DFT results

Within DFT (r2SCAN), β-Ga2O3 (C2/m) with Mo on 1.67% of the Ga sites (6.3×10²⁰ cm⁻³) (periodic array of neutral dopants, site beside 6 O, at the undoped r2SCAN lattice, no spin-orbit coupling) (remark: not checked against measurements) is found to have a Mo character at the bottom of the conduction band of 1.0 % and a conduction band edge spin splitting (minority minus majority) of 0.005 eV.